Sn<sub>3</sub>Si<sub>3</sub>N<sub>8</sub> in Cc was studied in revPBE0, where its computed bandgap equals 3.6 eV.

Within DFT-PBEsol, the (11-20) Zn<sub>2</sub>CuBa surface in R-3m (6.4-Å-thick slab) is found to have a DOS within ~0.2 eV of E<sub>F</sub> of 0.747 states/eV per atom.

Within DFT-HSE06, Ag2Zn2AlGaSe6 in P1 is found to have a computed bandgap of 1.3 eV.

The neutral Va<sub>Sr</sub> defect in Sr<sub>6</sub>N<sub>2</sub>BiSb in Fm-3m (calculated in a cell of 30 atoms) was studied in DFT-r2SCAN (remark: doubtful: the moment doesn't fit the electron count, so bands are partly filled on this k-mesh), where its net spin magnetization integrated over the cell equals 1.518 μB and its maximum atom-resolved spin moment equals 0.337 μB.

Within DFT-HSE06, the (110) surface of NaPbIrH6 in F-43m (10.4 Å film) is found to have a computed bandgap of 2.9 eV.

Within DFT-PBEsol, a neutral As vacancy in La4GeAsS2 in P2/m (32-atom cell, from the pure elements) is found to have a formation energy E<sub>f</sub> of 3.7 eV.

The Rh<sub>Co</sub> defect (site 1 of 2) in Co<sub>3</sub>MgO<sub>6</sub> in C2/m (1 out of 9) was studied in BEEF-vdW, where its DOS within ~0.4 eV of E<sub>F</sub> equals 0.693 states/eV per atom, its spin polarization near E<sub>F</sub> equals -35.81 %, its net spin magnetization integrated over the cell equals 2.966 μB and its maximum atom-resolved spin moment equals 0.382 μB.

Cd substituting for Sc in ScIn2GaN4 in Cm (1 in 4) was studied in DFT-HSE06, where its computed largest gap near E<sub>F</sub> equals 1.897 eV and its computed electronic gap between occupied and empty levels equals 0.000 eV.

Within HISS, a thin film exposing the (10-10) face of Al<sub>3</sub>PdY<sub>3</sub>Si<sub>2</sub> (thickness t ≈ 12 Å (ordered-cell indices), La substitution at the outermost Y sites) is found to have a computed bandgap of 0.0 eV.

Within r2SCAN+D3(BJ), the (001) Al<sub>12</sub>Si surface in Im-3 (7.6-Å-thick slab) is found to have a WF of 4.1 eV.

Within PET-OMat-S (machine-learned potential), Cu<sub>3</sub>Co<sub>4</sub> in R-3m is found to have a volume of 11 Å³ per atom.

The (110) surface of ScAg8Zn2 in C2/m (4.0 Å film) was studied in DFT (LDA) (remark: doubtful: it includes the strain energy of another functional's geometry), where its surface energy σ equals 1.6 J/m2.

The neutral Va<sub>B</sub> defect in AlB2-type hafnium diboride (calculated in a cell of 24 atoms) was studied in DFT-PBEsol, where its DOS within ~0.4 eV of E<sub>F</sub> equals 0.240 states/eV per atom.

Within DFT-PBEsol, the neutral Va<sub>In</sub> defect (site 2 of 5) in Ga<sub>2</sub>In<sub>5</sub>Te<sub>5</sub>Se<sub>2</sub> in P1 (42-atom host supercell, chemical potentials taken from the elemental phases) (remark: doubtful) is found to have a formation energy E<sub>f</sub> of 0.2 eV.

The neutral O<sub>i</sub> defect in In<sub>2</sub>CaSr<sub>2</sub>As<sub>4</sub> in P-1 (36-atom host supercell, chemical potentials taken from the elemental phases) was studied in BEEF-vdW (remark: doubtful: it includes the strain energy of another functional's geometry), where its formation energy E<sub>f</sub> equals -2.1 eV.

AlCu<sub>2</sub>Ni<sub>3</sub> in P-3m1 was studied in DFT-r2SCAN, where its lattice constant a equals 4.999 Å, its cell length c equals 6.168 Å, its mass per unit volume equals 8.213 g cm⁻³, its average nearest-neighbor distance equals 2.464 Å and its separation of the closest pair of atoms equals 2.446 Å.